First-principles data

transition-state theory on optB88-vdW//r²SCAN+rVV10 gives the reaction [C5H7O2]* + HfCp(NMe2)3 → NMe2* + [C5H7O2]Hf(C5H5)(NMe2)2 (HfCp(NMe2)3 = (cyclopentadienyl)tris(dimethylamido)hafnium) at a full inhibitor layer of acetylacetone (enol) (bound by Hacac + NH2* → C5H7O2* + NH3; 3.4 per nm²) on a-Si3N4 slab terminated by NH2 (4.3 nm⁻²) and NH (4.3 nm⁻²) (1.16 nm² supercell, gas pressure 10 Pa) (remark: not checked against measurements; a structure isn't fully relaxed; from a constrained structure, not a true saddle; its edge-sharing tetrahedra may be unusually reactive; one patch of a glass that a learned potential made; other bonds change too; the slab has a lower form; with estimated vibrations) an Arrhenius activation energy of the surface reaction starting from the adsorbed state at 250 °C of 5.35 eV, a log10 of the forward rate constant from the adsorbed state (s⁻¹) at 250 °C of -38.4 and a base-10 logarithm of the reactive sticking coefficient, 250 °C of -51.5.

transition-state theory on optB88-vdW//r²SCAN+rVV10 predicts that the reaction Mo(cht)(CO)3 → Mo(cht)(CO)2* + CO (Mo(cht)(CO)3 = tricarbonyl(cycloheptatriene)molybdenum) on AlN(0001), with NH2 on three in four of the top Al atoms and NH3 on the rest (1.00 nm² cell, gas at 10 Pa) (remark: r2SCAN+rVV10 missed its lab check on sticking probabilities; the polar slab has an unscreened field) has an Arrhenius activation energy of the surface reaction starting from the adsorbed state at 250 °C of 1.68 eV, a log10 of the forward rate constant from the adsorbed state (s⁻¹) at 250 °C of -3.4, a lg(k_rev/s⁻¹), T = 250 °C of 7.2 and a base-10 logarithm of the reactive sticking coefficient, 250 °C of -14.2.

transition-state theory on optB88-vdW//r²SCAN+rVV10 gives the reaction [C2H5O]* + MoCl5 → Cl* + [C2H5O]MoCl4 at a full inhibitor layer of ethanol (bound by EtOH + OH* → C2H5O* + H2O; 4.7 per nm²) on amorphous Ta2O5 with 4.7 OH per 100 Å² of surface (1.27 nm² supercell, gas pressure 10 Pa) (remark: not checked against measurements; a higher saddle may lie on the way; from a constrained structure, not a true saddle; one patch of a glass that a learned potential made; the products lie above the transition state; the slab has a lower form; the top may be a constrained point on the way into the layer; with estimated vibrations) an Arrhenius activation energy of the surface reaction starting from the adsorbed state at 400 °C of 0.22 eV, a log10 of the forward rate constant from the adsorbed state (s⁻¹) at 400 °C of 10.5 and a base-10 logarithm of the reactive sticking coefficient, 400 °C of -1.9.

transition-state theory on r²SCAN+rVV10 predicts that the reaction HfCp(NMe2)3 → C11H22HfN3* + H* (by C-H scission; HfCp(NMe2)3 = (cyclopentadienyl)tris(dimethylamido)hafnium) on clean (110) surface of tungsten (1.13 nm² supercell, gas pressure 10 Pa) (remark: this method missed its lab check on sticking probabilities; crowded by its periodic images; the adsorbed molecule has a nearly broken bond) has an Arrhenius activation energy of the surface reaction starting from the adsorbed state at 250 °C of 0.94 eV, a log10 A (s⁻¹), reaction from the adsorbed state, 250 °C of 10.8 and a log10 of the forward rate constant from the adsorbed state (s⁻¹) at 250 °C of 1.7.

transition-state theory on HSE06-D3(BJ)//r²SCAN+rVV10 gives the reaction O-H* + MoCl5 → O-MoCl4* + HCl at a full inhibitor layer of aniline (bound by aniline + OH* → C6H6N* + H2O; 2.7 per nm²) on OH-terminated a-MoO3 (4.1 OH/nm²) as a model for molybdenum native oxide (1.46 nm² supercell, gas pressure 10 Pa) (remark: not checked against measurements; a higher saddle may lie on the way; a structure isn't fully relaxed; from a constrained structure, not a true saddle; one patch of a glass that a learned potential made; with estimated vibrations) an Arrhenius activation energy of the surface reaction starting from the adsorbed state at 400 °C of 0.73 eV, a log10 of the forward rate constant from the adsorbed state (s⁻¹) at 400 °C of 7.7, a lg(k_rev/s⁻¹), T = 400 °C of 9.7 and a base-10 logarithm of the reactive sticking coefficient, 400 °C of -1.4.

transition-state theory on ωB97M-V//r²SCAN+rVV10 predicts that the reaction Mo(CO)6 → Mo(CO)5* + CO at a full inhibitor layer of trimethoxy(propyl)silane (bound by Si(nPr)(OMe)3 + H* → SiC5H13O2* + CH4O; 2.8 per nm²), less one molecule per cell, on amorphous SiO2 with 4.1 OH per nm² (1.45 nm² cell, gas at 10 Pa) (remark: not checked against measurements; one patch of a glass that a learned potential made; the slab has a lower form; with estimated vibrations) has an Arrhenius activation energy of the surface reaction starting from the adsorbed state at 250 °C of 1.14 eV, a log10 of the forward rate constant from the adsorbed state (s⁻¹) at 250 °C of 0.7, a lg(k_rev/s⁻¹), T = 250 °C of 7.1 and a base-10 logarithm of the reactive sticking coefficient, 250 °C of -9.4.

transition-state theory on rev-vdW-DF2//r²SCAN+rVV10 gives the reaction [C6H5N]H* + Hf(NMe2)4 → [C6H5N]Hf(NMe2)3* + HNMe2 (Hf(NMe2)4 = tetrakis(dimethylamido)hafnium) at a full inhibitor layer of aniline (bound by aniline → C6H6N* + ½ H2; 2.0 per nm²), less one molecule per cell, on clean (0001) surface of cobalt (1.47 nm² supercell, gas pressure 10 Pa) (remark: not checked against measurements; with estimated vibrations) an Arrhenius activation energy of the surface reaction starting from the adsorbed state at 250 °C of 0.61 eV, a log10 of the forward rate constant from the adsorbed state (s⁻¹) at 250 °C of 4.0, a lg(k_rev/s⁻¹), T = 250 °C of 4.8 and a base-10 logarithm of the reactive sticking coefficient, 250 °C of -6.1.

transition-state theory on HSE06-D3(BJ)//r²SCAN+rVV10 predicts that the reaction O-H* + SiMe3(NMe2) → O-SiMe3* + HNMe2 (SiMe3(NMe2) = (dimethylamino)trimethylsilane) on amorphous Si2N2O (1.7 NH2/nm², 3.4 OH/nm², 3.4 NH/nm²) (1.18 nm² supercell, gas pressure 10 Pa) (remark: r2SCAN+rVV10 missed its lab check on sticking probabilities; its edge-sharing tetrahedra may be unusually reactive; one patch of a glass that a learned potential made; the slab has a lower form) has an Arrhenius activation energy of the surface reaction starting from the adsorbed state at 250 °C of 0.61 eV, a log10 of the forward rate constant from the adsorbed state (s⁻¹) at 250 °C of 5.5, a lg(k_rev/s⁻¹), T = 250 °C of -1.0 and a base-10 logarithm of the reactive sticking coefficient, 250 °C of -5.3.

transition-state theory on r²SCAN+rVV10 predicts that the reaction O-H* + Hf(NMe2)4 → O-Hf(NMe2)3* + HNMe2 (Hf(NMe2)4 = tetrakis(dimethylamido)hafnium) at a full inhibitor layer of acetylacetone (enol) (bound by Hacac + OH* → C5H7O2* + H2O; 2.0 per nm²) on amorphous TiO2 with 4.1 OH per nm² (1.46 nm² cell, gas at 10 Pa) (remark: not checked against measurements; one patch of a glass that a learned potential made; with estimated vibrations) has an Arrhenius activation energy of the surface reaction starting from the adsorbed state at 250 °C of 0.69 eV, a log10 A (s⁻¹), reaction from the adsorbed state, 250 °C of 13.1, a log10 of the forward rate constant from the adsorbed state (s⁻¹) at 250 °C of 6.4, a lg(k_rev/s⁻¹), T = 250 °C of -0.3 and a base-10 logarithm of the reactive sticking coefficient, 250 °C of -6.0.

transition-state theory on rev-vdW-DF2//r²SCAN+rVV10 predicts that the reaction [C6H5O]* + MoCl5 → Cl* + [C6H5O]MoCl4 at a full inhibitor layer of phenol (bound by phenol + OH* → C6H5O* + H2O; 3.6 per nm²), less one molecule per cell, on amorphous Al2O3 with 7.2 OH per 100 Å² of surface (1.11 nm² supercell, gas pressure 10 Pa) (remark: not checked against measurements; from a constrained structure, not a true saddle; one patch of a glass that a learned potential made; the products lie above the transition state; the slab has a lower form; with estimated vibrations) has an Arrhenius activation energy of the surface reaction starting from the adsorbed state at 400 °C of 0.95 eV, a log10 of the forward rate constant from the adsorbed state (s⁻¹) at 400 °C of 6.1 and a base-10 logarithm of the reactive sticking coefficient, 400 °C of -3.2.

transition-state theory on r²SCAN+rVV10 predicts that the reaction [O]* + MoCl5 → Cl* + [O]MoCl4 at a full inhibitor layer of butanoic acid (bound by nPrCOOH → C4H7O* + O* + ½ H2; 3.9 per nm²) on bare Mo(110) (1.54 nm² cell, gas at 10 Pa) (remark: not checked against measurements; the adsorbed precursor is ionized, so this holds only at about one per cell; with estimated vibrations) has an Arrhenius activation energy of the surface reaction starting from the adsorbed state at 400 °C of 0.66 eV, a log10 A (s⁻¹), reaction from the adsorbed state, 400 °C of 12.0 and a log10 of the forward rate constant from the adsorbed state (s⁻¹) at 400 °C of 7.0.

transition-state theory on r²SCAN+rVV10 predicts that the reaction O-[C6H15Si]* + HfCp(NMe2)3 → O-Hf(C5H5)(NMe2)2* + [C6H15Si]NMe2 (HfCp(NMe2)3 = (cyclopentadienyl)tris(dimethylamido)hafnium) at a full inhibitor layer of butyl(dimethylamino)dimethylsilane (bound by SiMe2(nBu)(NMe2) + H* → SiC6H15* + C2H7N; 2.5 per nm²) on amorphous HfO2 with 6.7 OH per nm² (1.19 nm² cell, gas at 10 Pa) (remark: not checked against measurements; from a constrained structure, not a true saddle; one patch of a glass that a learned potential made; with estimated vibrations) has an Arrhenius activation energy of the surface reaction starting from the adsorbed state at 250 °C of 4.35 eV, a log10 A (s⁻¹), reaction from the adsorbed state, 250 °C of 8.1, a log10 of the forward rate constant from the adsorbed state (s⁻¹) at 250 °C of -33.9 and a base-10 logarithm of the reactive sticking coefficient, 250 °C of -46.8.

transition-state theory on optB88-vdW//r²SCAN+rVV10 gives the reaction HfCp2Cl2 → Hf(C5H5)2Cl* + Cl* (HfCp2Cl2 = dichlorobis(cyclopentadienyl)hafnium) at a full inhibitor layer of butanethiol (bound by BuSH → C4H9S* + ½ H2; 6.1 per nm²), less one molecule per cell, on clean (111) surface of copper (1.48 nm² supercell, gas pressure 10 Pa) (remark: not checked against measurements; a surface atom is drawn up, over an unknown barrier; an unconfirmed saddle; its electronic state is in doubt; the inhibitors move aside, over an unknown barrier; with estimated vibrations) an Arrhenius activation energy of the surface reaction starting from the adsorbed state at 250 °C of 2.24 eV, a log10 of the forward rate constant from the adsorbed state (s⁻¹) at 250 °C of -9.0 and a base-10 logarithm of the per-site forward rate in s⁻¹ at 250 °C, assuming no reverse reaction of -15.6.

transition-state theory on rev-vdW-DF2//r²SCAN+rVV10 predicts that the reaction Ru(dmbd)(CO)3 → Ru(dmbd)(CO)2* + CO* (Ru(dmbd)(CO)3 = tricarbonyl(2,3-dimethylbutadiene)ruthenium) at a full inhibitor layer of ethanol (bound by EtOH → C2H5O* + ½ H2; 6.7 per nm²), less one molecule per cell, on bare TiN(100) (1.78 nm² cell, gas at 10 Pa) (remark: not checked against measurements; its electronic state is in doubt; with estimated vibrations) has an Arrhenius activation energy of the surface reaction starting from the adsorbed state at 250 °C of 2.06 eV, a log10 of the forward rate constant from the adsorbed state (s⁻¹) at 250 °C of -8.1 and a base-10 logarithm of the per-site forward rate in s⁻¹ at 250 °C, assuming no reverse reaction of -18.5.

transition-state theory on rev-vdW-DF2//r²SCAN+rVV10 predicts that the reaction HfCl4 → HfCl3* + Cl* at a full inhibitor layer of bis(dimethylamino)dimethylsilane (bound by SiMe2(NMe2)2 → SiC6H17N2* + ½ H2; 1.2 per nm²), less one molecule per cell, on clean (111) surface of platinum (1.67 nm² supercell, gas pressure 10 Pa) (remark: not checked against measurements; an unconfirmed saddle; with estimated vibrations) has an Arrhenius activation energy of the surface reaction starting from the adsorbed state at 250 °C of 0.43 eV, a log10 of the forward rate constant from the adsorbed state (s⁻¹) at 250 °C of 9.0, a lg(k_rev/s⁻¹), T = 250 °C of 10.4 and a base-10 logarithm of the per-site forward rate in s⁻¹ at 250 °C, assuming no reverse reaction of 4.1.

transition-state theory on optB88-vdW//r²SCAN+rVV10 gives the reaction Ru(C5H5)(C5H4)* + H2 → RuH(C5H4)* + CpH on Cu2O(100) with 5.6 bridging OH per nm² (a model of copper's native oxide), carrying the product of RuCp2 → C10H9Ru* + H* (by C-H scission, and then H2O leaves to the gas, taking the surface's OH with it) (1.43 nm² supercell, gas pressure 10 Pa) (remark: not checked against measurements; the precursor's own reaction is doubtful) an Arrhenius activation energy of the surface reaction starting from the adsorbed state at 250 °C of 1.57 eV, a log10 of the forward rate constant from the adsorbed state (s⁻¹) at 250 °C of -4.2, a lg(k_rev/s⁻¹), T = 250 °C of 11.6, a −kB d ln k_des/d(1/T) of the gaseous product at 250 °C of 1.10 eV, a log10 of the desorption rate constant of the gaseous product in s⁻¹ at 250 °C of 7.2 and a base-10 logarithm of the reactive sticking coefficient, 250 °C of -20.9.

transition-state theory on r²SCAN+rVV10 gives the reaction Ru(EtCp)(dmpd) → C14H19Ru* + H* (by C-H scission; Ru(EtCp)(dmpd) = (2,4-dimethylpentadienyl)(ethylcyclopentadienyl)ruthenium) at a full inhibitor layer of trimethoxy(propyl)silane (bound by Si(nPr)(OMe)3 → SiC6H15O3* + ½ H2; 1.9 per nm²), less one molecule per cell, on clean (0001) surface of ruthenium (1.57 nm² supercell, gas pressure 10 Pa) (remark: not checked against measurements; with estimated vibrations) an Arrhenius activation energy of the surface reaction starting from the adsorbed state at 250 °C of 0.21 eV, a log10 A (s⁻¹), reaction from the adsorbed state, 250 °C of 13.1, a log10 of the forward rate constant from the adsorbed state (s⁻¹) at 250 °C of 11.1, a lg(k_rev/s⁻¹), T = 250 °C of 6.5 and a base-10 logarithm of the reactive sticking coefficient, 250 °C of 0.0.